crystal	space group	case	method	largest long-lived d-shell local moment in the paramagnetic state [Bohr magnetons]	maximum instantaneous local moment of a d shell [Bohr magnetons]
Hf₂Ni₂GaSb	I-42d, No. 122	-	PBEsol+DMFT	0.000	1.006
Fe2CoNi3	Cmmm	(100) surface, 5.2 Å film	PBEsol+DMFT	2.740	2.881